Simulation summary

[r2SCAN+rVV10] glassy 87.6SiO2·9.3GeO2·3.1Al2O3 (remark: a learned potential made the glass): density = 2.379 g/cm³, Young's modulus = 64.559 GPa, mean coordination of the cations = 4.000, mean bond length = 1.638 Å, formation energy = -2.863 eV/atom
[r2SCAN+rVV10] glassy (HfO2)0.83(TiO2)0.09(ZrO2)0.08 (remark: a learned potential made the glass): density = 8.63 g/cm³
[r2SCAN+rVV10] glassy 65.8PbO·18.8Bi2O3·15.4Ga2O3 (remark: a learned potential made the glass): density = 7.800 g/cm³, Young's modulus = 36.950 GPa, mean coordination of the cations = 4.286, mean bond length = 2.201 Å, formation energy = -1.408 eV/atom
[r2SCAN] melt-quenched amorphous Fe66Si10B24 (remark: a learned potential made the glass): density = 6.86 g/cm³
[r2SCAN+rVV10] amorphous Zn40In28Hf18Ge14 oxide (remark: a learned potential made the glass): density = 6.682 g/cm³, Young's modulus = 101.788 GPa, mean coordination of the cations = 5.037, mean bond length = 2.044 Å, formation energy = -2.128 eV/atom
[r2SCAN+rVV10] glassy Sb19Te47S34 (remark: a learned potential made the glass): density = 4.92 g/cm³
[r2SCAN+rVV10] glassy Ge30Te36Se34 (remark: a learned potential made the glass): density = 4.840 g/cm³, Young's modulus = 18.746 GPa, mean coordination = 2.633, mean bond length = 2.525 Å, formation energy = -0.065 eV/atom
[r2SCAN+rVV10] glassy 81.8In2O3·18.2SiO2 (remark: a learned potential made the glass): density = 6.47 g/cm³
[r2SCAN] melt-quenched amorphous Co69Zr7B24 (remark: a learned potential made the glass): density = 8.06 g/cm³
[r2SCAN+rVV10] amorphous Ge23S77 (remark: a learned potential made the glass): density = 2.475 g/cm³, Young's modulus = 12.320 GPa, mean coordination = 2.460, mean bond length = 2.191 Å, formation energy = -0.176 eV/atom
[r2SCAN] melt-quenched amorphous Zr65Co35 (remark: a learned potential made the glass): density = 7.20 g/cm³
[r2SCAN+rVV10] glassy Al0.77Si0.12B0.11O0.897N0.442 (remark: a learned potential made the glass): density = 3.017 g/cm³, Young's modulus = 168.149 GPa, mean coordination of the cations = 4.169, mean bond length = 1.787 Å, formation energy = -2.446 eV/atom
[r2SCAN+rVV10] glassy Al0.6La0.4O0.689N0.541 (remark: a learned potential made the glass): density = 4.72 g/cm³
[r2SCAN+rVV10] amorphous Hf54Zr46 oxide (remark: a learned potential made the glass): density = 7.568 g/cm³, Young's modulus = 146.714 GPa, mean coordination of the cations = 6.450, mean bond length = 2.113 Å, formation energy = -3.698 eV/atom
[r2SCAN+rVV10] glassy 58.6Ta2O5·13.8Al2O3·27.6ZrO2 (remark: a learned potential made the glass): density = 6.98 g/cm³
[r2SCAN+rVV10] amorphous Bi50Ta50 oxide (remark: a learned potential made the glass): density = 8.19 g/cm³